First-principles data

crystal; space group; case; method; remark; result; observed
Ti2Pd2GaSb; I-42d, no. 122; -; DFT-PBEsol; -; "unit-cell edge length a 6.028 angstrom; c 12.01 angstrom; calculated density 7.608 g/cc; mean NN distance 2.564 angstrom; shortest nearest-neighbor distance 2.542 angstrom"; -
Ti6Ir7Al16; Fm-3m; -; DFT (r2SCAN); -; unit-cell edge length a 12.08 angstrom; -
RuRh2Co2Al5; Cm; Cd substituting for Al (next to 6 Al, 3 Co, 4 Rh and 1 Ru), 1 in 15; DFT (r2SCAN); -; "unit-cell edge length a 12.47 angstrom; b-axis lattice constant 4.150 angstrom; c 5.098 angstrom; average of the 14 shortest interatomic distances from the doping site 2.761 angstrom; relative change in volume per atom 1.806 %"; -
wurtzite cadmium telluride; P63mc, no. 186; germanium replacing tellurium (Ge_Te), 1 out of 18; DFT (r2SCAN); -; "unit-cell edge length a 4.586 angstrom; c 7.656 angstrom; average of the 4 shortest interatomic distances from the doping site 2.646 angstrom; relative change in volume per atom -1.201 %"; -
Mg4Pd5Au4; P-1, no. 2; iron replacing palladium (Fe_Pd) (next to 3 Au, 5 Mg and 4 Pd), 1 out of 10; DFT (r2SCAN); -; "unit-cell edge length a 4.079 angstrom; b-axis lattice constant 7.476 angstrom; c 7.443 angstrom; average of the 12 shortest interatomic distances from the doping site 2.810 angstrom; relative change in volume per atom 0.060 %"; -
CrCo7; Fm-3m, no. 225; -; DFT-PBEsol; doubtful; unit-cell edge length a 6.927 angstrom; -
lead metastannate; C2/m, no. 12; -; DFT (r2SCAN); -; "unit-cell edge length a 14.31 angstrom; b-axis lattice constant 3.258 angstrom; c 7.639 angstrom; calculated density 7.975 g/cc; mean NN distance 2.100 angstrom; interaxial angle β in the conventional cell 119.0 deg"; PbSnO3 (phase not stated): density = 8.1 g/cm³
CsMnO6At; P312, no. 149; -; DFT (r2SCAN); -; "unit-cell edge length a 5.185 angstrom; c 6.842 angstrom"; -
Al6C3N2; R-3m, no. 166; indium replacing aluminum (In_Al) (next to 1 N), dopant: In, 16.7%; DFT (r2SCAN); -; "unit-cell edge length a 3.305 angstrom; c 41.63 angstrom; ⟨dNN⟩ at the dopant site 2.105 angstrom; relative change in volume per atom 6.538 %"; -
GaAl4N5; Immm; -; hybrid DFT (HSE06); -; "unit-cell edge length a 2.877 angstrom; b-axis lattice constant 4.070 angstrom; c 14.40 angstrom; calculated density 4.878 g/cc; mean NN distance 2.018 angstrom; mean Ga–neighbor distance (6 nearest neighbors) 2.064 angstrom"; -
trigonal potassium hexafluorogermanate; -; -; DFT-PBEsol; -; "unit-cell edge length a 5.629 angstrom; c 4.645 angstrom; calculated density 3.450 g/cc; mean NN distance 2.046 angstrom; mean K–neighbor distance (12 nearest neighbors) 2.872 angstrom"; a = 5.62, c = 4.65 Å (X-ray diffraction), density = 3.32 g/cm³
tetragonal barium peroxide; I4/mmm, no. 139; aluminum replacing oxygen (Al_O), 1 out of 32; DFT (r2SCAN); -; "unit-cell edge length a 3.833 angstrom; c 7.042 angstrom; ⟨dNN⟩ at the dopant site 1.734 angstrom; relative change in volume per atom 3.960 %"; -